| compound | symmetry | system | theory | remark | result |
|---|---|---|---|---|---|
| pristine (0001) facet of β-phase Si₃N₄ | - | etch step CHF3(g) → CHF (on 1 N) + 2 F (each on 1 Si), with the surface's Si-N parted, and Si-N and Si-N formed (CHF3 breaking its C-F bond), simulation cell of 1.50 nm² | HSE06-D3(BJ)//r2SCAN+rVV10 | not checked against measurements; the surface is metastable, as it has a lower form | activation energy barrier with the start of the path taken as zero 0.25 eV; transition-state energy relative to the separated reactants -0.52 eV; reverse barrier 4.90 eV |
| Mo replacing Ti at the (131) twin boundary in C54-phase TiSi₂ | - | substituting on the most compressed Ti site, one solute atom per 0.73 nm², with a the shortest axis and c the longest | r2SCAN | not checked against measurements | segregation energy E_seg (zero: solute substituting in bulk TiSi₂, negative: bound) 0.24 eV |
| AlCl3 adsorbed on Al/Sc-terminated Al3Sc(111) precovered with 2.5 (MeCp) per nm² | - | in-plane cell area 2.03 nm² | RPBE//rev-vdW-DF2 | the same calculation in rev-vdW-DF2 missed its lab check on clean surfaces; the surface itself rearranges; the layer rearranges into a higher form than its reference, and a lower one may exist; an adsorbed state may be short-lived; it may split as it lands; may include a further rebuilding of the surface; the clean surface's cell may differ in width | E_ads − E_ads(clean surface), positive if weaker 1.03 eV |
| gaseous MoH2 | - | name: molybdenum dihydride | binary-encounter-Bethe (BEB) theory on G0W0 levels//ωB97X-D3(BJ) | not checked against measurements | total electron-impact ionization cross section at 70 eV 7.69 Å²; total electron-impact ionization cross section at 100 eV 7.24 Å²; total electron-impact ionization cross section at 200 eV 5.55 Å²; total electron-impact ionization cross section at 500 eV 3.19 Å²; total electron-impact ionization cross section at 1000 eV 1.92 Å² |
| Hf₀.₅Zr₀.₅O₂ (Pbcn, SG 60) | - | +2% biaxial strain relative to the polar phase's (011) plane, lowest-energy orientation for this phase, one Hf₁₆Zr₁₆O₆₄ SQS cell | r2SCAN+rVV10 | - | Q_Bader(Hf), mean 2.74 e; Q_Bader(Zr), mean 2.71 e; Q_Bader(O), mean -1.36 e |
| hafnium dioxide | Pca2₁ | zirconium-zirconium pair (Zr(Hf)–Zr(Hf)), charge -1, spin 1/2, about C1 symmetry, nucleus: Zr with 7 O at 2.08 to 2.27 Å, part of the defect and with the most spin | r2SCAN on HSE06 geometries | hardly checked against measurements for such a metal; much of the isotropic part may be the PAW potential's error; the isotropic part is numerically unsure by about 3 MHz; the electron may be partly the host's own; the orbital term is left out, and may be large; the isotropic part lacks core polarization; in a test radical the isotropic part was over 25% off the all-electron value | ⁹¹Zr Fermi contact term A_iso 37.6 MHz |
| alpha-cristobalite SiO₂ (101) surface carrying 4.9 × 10¹⁴ single silanols/cm² | - | band of the skeletal bend at CH bonded to two C and Hf (mixed with the bend of CH bonded to two C and Hf; skeletal bend at Hf bonded to five C and three O; the higher in wavenumber of 2 such; 2 modes per cell) at the reacting site before the step O-Hf(C5H5)(OH)2* + H2O → O-Hf(OH)3* + CpH (earlier: HfCp(NMe2)3 binds at O-H and loses NMe2 as HNMe2, then H2O replaces the grafted group's NMe2 with OH, releasing HNMe2 (twice)), in-plane cell area of 1.6 nm² | r2SCAN+rVV10 | such values missed their lab check in r2SCAN+rVV10 | harmonic wavenumber of the lowest mode in the band 858 cm⁻¹; highest harmonic normal-mode frequency within the band 862 cm⁻¹ |
| Zr | P63/mmc | Au migration by the vacancy mechanism, on Zr's site, paired with a vacancy of Zr | optB86b-vdW on r2SCAN geometries | the same calculation in r2SCAN missed its lab check on differences between solutes | diffusion activation energy at the equilibrium vacancy concentration 2.93 eV; diffusion activation energy at constant vacancy concentration 0.76 eV |
| MgO | Fm-3m | Na on Mg's site, charge 0, spin 1/2, about Cs symmetry, nucleus: O with 5 Mg at 2.02 to 2.12 Å and 1 Na at 2.21 Å, 3.09 Å from the atom with the most spin, mean of 2 alike | r2SCAN on HSE06 geometries | HSE06, which gave the structure, may spread the hole too far; its structure isn't quite that of the measured centre | e²qQ/h for ¹⁷O 1.53 MHz; net spin within the atom's Voronoi cell 0.041 electrons |
| silicon | - | germanium-nitrogen pair (Ge(Si)–Nᵢ), total spin moment of 1 μB in the 0 charge state and 0 μB in the -1 charge state, with a metastable structure in the 0 charge state | HSE06 | such values missed their lab check | Franck–Condon shift dFC in charge state 0, from the geometry of charge state -1 0.14 eV; dimensionless Huang–Rhys coupling constant S for the defect relaxing in charge state 0 from its charge -1 geometry 6.6; 1D effective phonon energy ħΩ, charge 0, 0/-1 CCD 22 meV; Franck–Condon shift dFC in charge state -1, from the geometry of charge state 0 0.15 eV; dimensionless Huang–Rhys coupling constant S for the defect relaxing in charge state -1 from its charge 0 geometry 8.5; 1D effective phonon energy ħΩ, charge -1, 0/-1 CCD 18 meV |
| amorphous InGaZnO₄ bearing OH, reconstructed and then loaded with 5.2 HF per square nanometre | - | recoil ejection of Zn(OH2) from the surface, Zn(OH₂) given 14.45 eV along the outward surface normal as one unit, bound to the surface by 2 Zn-O and 2 Zn-F bonds, Zn 2.09 Å beneath the top atom, 1.16 nm² cell, T = 0 K, one MD run | r2SCAN molecular dynamics | may be off, as the trajectory didn't conserve energy well; a learned potential made the glass | potential energy change ΔV at 8.8 fs along the trajectory 0.56 eV; potential energy change ΔV at 17.8 fs along the trajectory 1.73 eV; potential energy change ΔV at 28.3 fs along the trajectory 3.45 eV; potential energy change ΔV at 38.8 fs along the trajectory 5.49 eV; potential energy change ΔV at 52.3 fs along the trajectory 7.74 eV; potential energy change ΔV at 68.8 fs along the trajectory 9.20 eV |
| clean (100) surface of silver | - | recoil ejection of Ag from the surface, topmost Ag atom kicked along the outward surface normal, bonded by 8 Ag-Ag bonds, 1.33 nm² supercell, T = 0 K | r2SCAN molecular dynamics | this method missed its lab check on differences between elements' cohesive energies | recoil ejection threshold 3.68 eV; recoil threshold in units of the frozen-atom removal energy 1.09 |